Computed values

We ran DFT (PBEsol) on AgNiLa₂ [P4/mmm] and found that its elastic modulus C13 is 54.12 GPa, its elastic modulus C33 is 72.57 GPa, its elastic modulus C44 is 12.25 GPa, its direction-averaged ωp is 4.847 eV, its ab-plane unscreened plasma frequency is 4.941 eV and its c-axis Drude plasma frequency is 4.652 eV.
When CaMgSbCl [R-3m] is calculated with rVV10, the elastic modulus C13 is 27.56 GPa, the elastic modulus C33 is 64.35 GPa, the elastic modulus C44 is 26.76 GPa and the Voigt-Reuss-Hill Poisson ratio ν_VRH is 0.277.
We ran DFT (PBEsol) on Ti2GaN [R-3m] and found that its elastic modulus C13 is 100.8 GPa, its elastic modulus C33 is 298.9 GPa, its elastic modulus C44 is 100.5 GPa, its Voigt-Reuss-Hill Poisson ratio ν_VRH is 0.245, its longitudinal sound velocity vl (polycrystalline) is 7.216 km s⁻¹ and its isotropic aggregate VS is 4.194 km s⁻¹.
We ran DFT (PBEsol) on LaHfNbO6 [P-31c] and found that its elastic modulus C13 is 94.99 GPa, its elastic modulus C33 is 147.9 GPa, its elastic modulus C44 is 54.40 GPa, its Voigt-Reuss-Hill Poisson ratio ν_VRH is 0.327, its longitudinal sound velocity vl (polycrystalline) is 5.679 km s⁻¹ and its isotropic aggregate VS is 2.882 km s⁻¹.
When Pb₃Mg₂S₃Se₂ [R3̄m] is calculated with DFT (PBEsol), the elastic modulus C13 is 47.09 GPa, the elastic modulus C33 is 100.6 GPa, the elastic modulus C44 is 42.81 GPa, the Voigt-Reuss-Hill Poisson ratio ν_VRH is 0.284, the longitudinal sound velocity vl (polycrystalline) is 3.999 km s⁻¹ and the isotropic aggregate VS is 2.197 km s⁻¹.
We ran HSE06 hybrid DFT on AuHfSc₂ [P4/mmm] and found that its elastic modulus C13 is 70.73 GPa, its elastic modulus C33 is 136.6 GPa, its elastic modulus C44 is 69.26 GPa, its Voigt-Reuss-Hill Poisson ratio ν_VRH is 0.265, its longitudinal sound velocity vl (polycrystalline) is 4.245 km s⁻¹ and its isotropic aggregate VS is 2.402 km s⁻¹.
We ran DFT (PBEsol) on VTa₂ [I4/mmm] and found that its elastic modulus C13 is 163.5 GPa, its elastic modulus C33 is 289.4 GPa, its elastic modulus C44 is 55.11 GPa, its Voigt-Reuss-Hill Poisson ratio ν_VRH is 0.371, its longitudinal sound velocity vl (polycrystalline) is 4.442 km s⁻¹ and its isotropic aggregate VS is 2.011 km s⁻¹.
We ran DFT (PBEsol) on AgZrHf₂ [P4/mmm] and found that its elastic modulus C13 is 100.7 GPa, its elastic modulus C33 is 152.6 GPa, its elastic modulus C44 is 74.23 GPa, its direction-averaged ωp is 3.466 eV, its ab-plane unscreened plasma frequency is 3.689 eV and its c-axis Drude plasma frequency is 2.968 eV.
We ran DFT (PBEsol) on TiLuN₂ [R3̄m] and found that its elastic modulus C13 is 131.3 GPa, its elastic modulus C33 is 467.7 GPa, its elastic modulus C44 is 191.4 GPa, its direction-averaged ωp is 5.568 eV, its ab-plane unscreened plasma frequency is 5.416 eV and its c-axis Drude plasma frequency is 5.862 eV.
We ran DFT-LDA on Sr3Ga2O6 [I4/mmm] and found that its elastic modulus C13 is 72.06 GPa, its elastic modulus C33 is 235.6 GPa, its elastic modulus C44 is 63.01 GPa and its Voigt-Reuss-Hill Poisson ratio ν_VRH is 0.300.
When Ag₂TeF₆ [R3̄] is calculated with HSE06+D3(BJ), the elastic modulus C13 is 12.91 GPa, the elastic modulus C33 is 18.06 GPa, the elastic modulus C44 is 5.48 GPa and the Voigt-Reuss-Hill Poisson ratio ν_VRH is 0.364.
We ran DFT (PBEsol) on InSc₃S₆ [R3] and found that its elastic modulus C13 is 63.89 GPa, its elastic modulus C33 is 123.8 GPa, its elastic modulus C44 is 33.90 GPa, its Voigt-Reuss-Hill Poisson ratio ν_VRH is 0.338, its longitudinal sound velocity vl (polycrystalline) is 5.994 km s⁻¹ and its isotropic aggregate VS is 2.963 km s⁻¹.
We ran DFT (PBEsol) on Y₂SiTe [P4/mmm] and found that its elastic modulus C13 is 16.96 GPa, its elastic modulus C33 is 185.3 GPa, its elastic modulus C44 is 24.38 GPa, its Voigt-Reuss-Hill Poisson ratio ν_VRH is 0.279, its longitudinal sound velocity vl (polycrystalline) is 4.760 km s⁻¹ and its isotropic aggregate VS is 2.634 km s⁻¹.
We ran DFT (PBEsol) on InYCO [P6₃mc] and found that its elastic modulus C13 is 83.77 GPa, its elastic modulus C33 is 219.8 GPa, its elastic modulus C44 is 54.09 GPa, its Voigt-Reuss-Hill Poisson ratio ν_VRH is 0.277, its longitudinal sound velocity vl (polycrystalline) is 6.067 km s⁻¹ and its isotropic aggregate VS is 3.369 km s⁻¹.
We ran DFT (PBEsol) on InFrSe₂ [R3̄m] and found that its elastic modulus C13 is 24.40 GPa, its elastic modulus C33 is 74.07 GPa, its elastic modulus C44 is 18.87 GPa, its Voigt-Reuss-Hill Poisson ratio ν_VRH is 0.303, its longitudinal sound velocity vl (polycrystalline) is 3.016 km s⁻¹ and its isotropic aggregate VS is 1.603 km s⁻¹.
When CoSrO₆Br [P312] is calculated with LDA+U, the elastic modulus C13 is 71.42 GPa, the elastic modulus C33 is 161.6 GPa, the elastic modulus C44 is 54.19 GPa, the Voigt-Reuss-Hill Poisson ratio ν_VRH is 0.297, the longitudinal sound velocity vl (polycrystalline) is 6.460 km s⁻¹ and the isotropic aggregate VS is 3.470 km s⁻¹.
When MgSbO₃ [R3̄] is calculated with DFT (PBEsol), the elastic modulus C13 is 92.43 GPa, the elastic modulus C33 is 234.7 GPa, the elastic modulus C44 is 71.56 GPa, the Voigt-Reuss-Hill Poisson ratio ν_VRH is 0.283, the longitudinal sound velocity vl (polycrystalline) is 6.869 km s⁻¹ and the isotropic aggregate VS is 3.777 km s⁻¹.
When CaBa₂SbBr₂Cl [P4/mmm] is calculated with DFT (PBEsol), the elastic modulus C13 is 7.61 GPa, the elastic modulus C33 is 82.45 GPa, the elastic modulus C44 is 9.57 GPa, the Voigt-Reuss-Hill Poisson ratio ν_VRH is 0.260, the longitudinal sound velocity vl (polycrystalline) is 3.520 km s⁻¹ and the isotropic aggregate VS is 2.004 km s⁻¹.
We ran DFT (PBEsol) on NbAlPb₂O₆ [P4/mmm] and found that its elastic modulus C13 is 118.8 GPa, its elastic modulus C33 is 293.5 GPa, its elastic modulus C44 is 106.1 GPa, its Voigt-Reuss-Hill Poisson ratio ν_VRH is 0.262, its longitudinal sound velocity vl (polycrystalline) is 6.146 km s⁻¹ and its isotropic aggregate VS is 3.490 km s⁻¹.
We ran DFT (PBEsol) on TiRuAl2 [P-6m2] and found that its elastic modulus C13 is 96.10 GPa, its elastic modulus C33 is 289.2 GPa, its elastic modulus C44 is 109.7 GPa, its Voigt-Reuss-Hill Poisson ratio ν_VRH is 0.256, its longitudinal sound velocity vl (polycrystalline) is 6.824 km s⁻¹ and its isotropic aggregate VS is 3.910 km s⁻¹.
We ran DFT (PBEsol) on YLiTe₂ [P3̄m1] and found that its elastic modulus C13 is 14.51 GPa, its elastic modulus C33 is 63.01 GPa, its elastic modulus C44 is 24.06 GPa, its Voigt-Reuss-Hill Poisson ratio ν_VRH is 0.213, its longitudinal sound velocity vl (polycrystalline) is 3.566 km s⁻¹ and its isotropic aggregate VS is 2.153 km s⁻¹.
When Ga₆In₂Se₇S [P3m1] is calculated with HSE06+D3(BJ), the elastic modulus C13 is 13.34 GPa, the elastic modulus C33 is 46.79 GPa, the elastic modulus C44 is 12.10 GPa and the Voigt-Reuss-Hill Poisson ratio ν_VRH is 0.251.
We ran DFT (PBEsol) on AgPd₂V [P4/mmm] and found that its elastic modulus C13 is 143.8 GPa, its elastic modulus C33 is 236.5 GPa, its elastic modulus C44 is 79.72 GPa, its direction-averaged ωp is 5.663 eV, its ab-plane unscreened plasma frequency is 5.993 eV and its c-axis Drude plasma frequency is 4.937 eV.
We ran DFT (PBEsol) on Au₂PtCa [P4/mmm] and found that its elastic modulus C13 is 107.8 GPa, its elastic modulus C33 is 180.2 GPa, its elastic modulus C44 is 67.95 GPa, its direction-averaged ωp is 4.312 eV, its ab-plane unscreened plasma frequency is 4.534 eV and its c-axis Drude plasma frequency is 3.828 eV.
When ZnPt₂Rh [P4/mmm] is calculated with DFT (PBEsol), the elastic modulus C13 is 198.5 GPa, the elastic modulus C33 is 320.8 GPa, the elastic modulus C44 is 111.4 GPa, the direction-averaged ωp is 6.406 eV, the ab-plane unscreened plasma frequency is 6.566 eV and the c-axis Drude plasma frequency is 6.072 eV.
We ran DFT (PBEsol) on ZnCsP [P6̄m2] and found that its elastic modulus C13 is 9.90 GPa, its elastic modulus C33 is 63.91 GPa, its elastic modulus C44 is 15.67 GPa, its Voigt-Reuss-Hill Poisson ratio ν_VRH is 0.233, its longitudinal sound velocity vl (polycrystalline) is 3.950 km s⁻¹ and its isotropic aggregate VS is 2.332 km s⁻¹.
When ZrTi2Ag [P4/mmm] is calculated with DFT (PBEsol), the elastic modulus C13 is 103.3 GPa, the elastic modulus C33 is 135.8 GPa, the elastic modulus C44 is 77.33 GPa, the direction-averaged ωp is 3.205 eV, the ab-plane unscreened plasma frequency is 3.349 eV and the c-axis Drude plasma frequency is 2.897 eV.
We ran DFT (PBEsol) on IrFe₄ [I4/m] and found that its elastic modulus C13 is 161.6 GPa, its elastic modulus C33 is 304.6 GPa, its elastic modulus C44 is 145.9 GPa, its highest spin magnetic moment among all atomic sites is 2.466 Bohr magnetons, its Voigt-Reuss-Hill Poisson ratio ν_VRH is 0.288 and its longitudinal sound velocity vl (polycrystalline) is 5.468 km s⁻¹.
When AlZnAsS [R3m] is calculated with DFT (PBEsol), the elastic modulus C13 is 39.96 GPa, the elastic modulus C33 is 140.9 GPa, the elastic modulus C44 is 32.31 GPa, the Voigt-Reuss-Hill Poisson ratio ν_VRH is 0.282, the longitudinal sound velocity vl (polycrystalline) is 5.562 km s⁻¹ and the isotropic aggregate VS is 3.063 km s⁻¹.
We ran HSE06 hybrid DFT on IrLa₂Ca [R3m] and found that its elastic modulus C13 is 13.90 GPa, its elastic modulus C33 is 29.59 GPa, its elastic modulus C44 is 7.16 GPa, its Voigt-Reuss-Hill Poisson ratio ν_VRH is 0.312, its longitudinal sound velocity vl (polycrystalline) is 2.693 km s⁻¹ and its isotropic aggregate VS is 1.407 km s⁻¹.
When ZnLiAs [P6₃mc] is calculated with DFT (PBEsol), the elastic modulus C13 is 23.60 GPa, the elastic modulus C33 is 118.7 GPa, the elastic modulus C44 is 37.23 GPa, the Voigt-Reuss-Hill Poisson ratio ν_VRH is 0.251, the longitudinal sound velocity vl (polycrystalline) is 4.754 km s⁻¹ and the isotropic aggregate VS is 2.741 km s⁻¹.
When KHf2N3 [P-3m1] is calculated with DFT (PBEsol), the elastic modulus C13 is 42.36 GPa, the elastic modulus C33 is 249.2 GPa, the elastic modulus C44 is 52.36 GPa, the Voigt-Reuss-Hill Poisson ratio ν_VRH is 0.245, the longitudinal sound velocity vl (polycrystalline) is 5.418 km s⁻¹ and the isotropic aggregate VS is 3.148 km s⁻¹.